First-principles data

When InSiSe3 (R-3) (carriers: electrons) is calculated with a model fitted to full electron-phonon transport (PBEsol, on bands fitted to HSE06's), the best power factor with electrons, as a mean over directions, by a model fitted to full matrix elements is 6.2 μW/(cm K²).
When PaB12 (Fm-3m) (gap: HSE06, wavelength: 385, period: 100, width: 30, height: 150) is calculated with Meep, on r²SCAN, the wire-grid extinction ratio at 385 nm is 40.2 dB and the wire-grid transmittance at 385 nm is 65 %.
When PdCuO2 (Pmmm) is calculated with r²SCAN+U, the net moment is 0.00 μB/atom.
When MoCr2CN2 (P63mc) is calculated with r2SCAN, the net moment is 0.00 μB/atom.